DFT results

Q: What does PBE0-D3(BJ) give for the gas-phase reaction Mo(NEtMe)4 → MoH(NEtMe)3 + MeN=CHMe (remark: not checked against measurements; the saddle lies below the separated products; the products need a change of spin)?
A: The ΔH^‡(298 K), single step is 107.3 kJ mol⁻¹ and the Δ‡S (one step, 298 K, 1 bar) is -12 J/(mol K).

Q: What does r2SCAN give for a Ga atom (bonded to 5 O; 3.92 Å from the defect) at an O vacancy (charge 0; the missing O was bonded to 3 In and 1 Ga; nearest metals In at 1.7 Å, Ga at 1.8 Å, In at 2.4 Å, In at 2.6 Å and Zn at 3.3 Å) in reduced-density amorphous InGaZnO₄ (ρ = 5.53 g cm⁻³) (remark: not checked against measurements; a learned potential made the glass; with the core hole its sign may differ)?
A: The initial-state Ga 1s binding energy relative to the average for gallium in the defect-free film is 0.10 eV and the defect-induced initial-state shift in the Ga 1s binding energy of the same atom is 0.03 eV.

Task: estimate the PBEsol ΔSCF on r2SCAN+rVV10 geometries result for a surface Mo atom (bonded to 10 Mo, and to Si and Cl of the adsorbate; 0.1 Å above the adsorbate-free surface's top heavy atom) beside reacted SiH2Cl2 (split into SiH2 (on Mo) and 2 × Cl (on Mo)) on bare Mo(110) surface (surface concentration Γ = 0.89 nm⁻²) (remark: its lab check passed, but had no case like this; other products may be lower).
Answer: molybdenum 3d5/2 electron binding energy below the Fermi level after calibration against a single experimental peak 227.68 eV and ΔBE(Mo 3d5/2) vs. the substrate peak -0.21 eV

Q: What does rev-vdW-DF2//r2SCAN+rVV10 give for MoCl5 adsorbed on a full inhibitor layer of 1,2-ethanedithiol (bound by ethanedithiol → C2H4* + 2 S* + H2; 2.0 per nm²) on bare W(110) (1.48 nm² cell) (remark: not checked against measurements)?
A: The molecular ΔE_ads (negative for binding) is -1.13 eV.

Task: estimate the ωB97M-V//ωB97X-D3(BJ) result for gaseous HfFCl2⁻ (anion of: dichlorofluorohafnium).
Answer: ground-state 2S + 1 value 1

Task: estimate the r2SCAN+rVV10 result for GaN (wurtzite), B content 16.7% of cation sites ((0001)-oriented film at +2% biaxial strain, single Ga₄₀B₈N₄₈ special quasirandom structure).
Answer: mean basal-plane Born effective charge of Ga (⊥ c) 2.65 e, mean Born dynamical charge of Ga along [0001] or [001] (c axis) 2.78 e, mean basal-plane Born effective charge of B (⊥ c) 2.41 e, mean Born dynamical charge of B along [0001] or [001] (c axis) 2.45 e, mean basal-plane Born effective charge of N (⊥ c) -2.61 e and mean Born dynamical charge of N along [0001] or [001] (c axis) -2.72 e

Task: estimate the r2SCAN+rVV10 result for the reaction Br(g) → Br(surface) on RuAl(110) surface carrying 1.0 adsorbed bromine atoms per nm², with no adsorbates beforehand (surface unit cell of 1.00 nm²) (remark: this method missed its lab check; r2SCAN+rVV10's magnetism here may be an artefact).
Answer: mean energy of reaction for building up this coverage from zero -3.52 eV

Q: What does LAK on r2SCAN geometries give for an O atom (bonded to 2 In and 1 Ga; to 3 In and 1 Ga without the defect; 1.78 Å from the defect) at interstitial H (charge -1; as a hydroxyl; nearest metals In at 2.6 Å, In at 2.6 Å, In at 2.7 Å, Ga at 2.8 Å and In at 2.8 Å) in amorphous mixed oxide of indium, gallium and zinc in the atomic proportions 2:2:1 (remark: such values missed their lab check; a learned potential made the glass; it may ionize in a larger cell; metals trap two of the electrons, and in HSE06 such forms are almost never as stable as charge +1)?
A: The ¹⁷O C_Q is 3.83 MHz.